DFT results

In3Ga3N5As (Cm, no. 8) / BLYP / calculated bandgap energy: 0.0 eV
CoAuSn4 (11-20) surface (R-3m, no. 166), 13.4 Å film / r2SCAN / calculated bandgap energy: 0.0 eV
PtAg2Hg2Cu3 (Pmmm, no. 47) / HSE06 / calculated bandgap energy: 0.0 eV
Sn3Ge4C (11-20) surface (P3m1, no. 156), 4.0 Å film / HSE06 / calculated bandgap energy: 0.0 eV
SrRuIrSi2 (100) surface (I-4m2, no. 119), 10.4 Å film / r2SCAN / calculated bandgap energy: 0.0 eV
Ti2Cu3Al (100) surface (Cmmm, no. 65), 4.1 Å film / PBEsol+DMFT / calculated bandgap energy: 0.0 eV
KTaO3 (R-3), (11-20) surface, 8.1 Å film / HISS / calculated bandgap energy: 6.6 eV [experimental value: bulk KTaO3 (perovskite, Pm-3m): band gap 3.5 eV (approximate)]
FeIr3Zn2 (010) surface (Cmmm, no. 65), 19.0 Å film / HSE06 / calculated bandgap energy: 0.0 eV
Ni6TiGe4 (P-6m2, no. 187) / HSEsol / calculated bandgap energy: 0.0 eV
K2BaCd2Te4 (C2/m, no. 12) / HSE06 / calculated bandgap energy: 2.0 eV
NaLuO2 (R-3m, no. 166) / HSE06 / calculated bandgap energy: 5.6 eV
Mg8Ag6Sn, (10-11) film, about 13 Å thick (on the ordered crystal's own axes), with Zn for the outermost Ag / HSE06 / calculated bandgap energy: 0.0 eV
Hf5Ru6Sn (001) surface (Immm, no. 71), 6.8 Å film / optB88-vdW / calculated bandgap energy: 0.0 eV
Nb3Ga2C (P4132), (001) surface, 5.3 Å film / SOGGA / calculated bandgap energy: 0.0 eV
CeRhP (I4_1md, no. 109) / SOGGA / calculated bandgap energy: 0.0 eV
Cu3GeO4, (010) film, about 11 Å thick (on the ordered crystal's own axes), with S for the outermost O / r2SCAN / calculated bandgap energy: 0.0 eV
Mn (Cmcm) / optB88-vdW / calculated bandgap energy: 0.0 eV [experimental value: Mn (β, P4132): band gap 0 eV (metallic, no gap)]
Ti3MoGa2 (P4/mmm, no. 123) / PBEsol / calculated bandgap energy: 0.0 eV
Y2CuTe (Cmcm), (010) surface, 11.2 Å film / r2SCAN / calculated bandgap energy: 0.0 eV
V7Mo2 (C2/m), (001) surface, 8.5 Å film / PBEsol / calculated bandgap energy: 0.0 eV
ZrTaIr2 (110) surface (P4/mmm, no. 123), 8.4 Å film / r2SCAN / calculated bandgap energy: 0.0 eV
Cr4Ga (101) surface (I4/m, no. 87), 7.9 Å film / PBEsol / calculated bandgap energy: 0.0 eV
WC-type tantalum(III) nitride (11-20) surface, 8.8 Å film / r²SCAN+rVV10 / calculated bandgap energy: 0.0 eV [experimental value: bulk TaN (ε, hexagonal, P-62m): band gap 0 eV (a metal, no gap)]
FePSe (P21/c) / HISS / calculated bandgap energy: 1.2 eV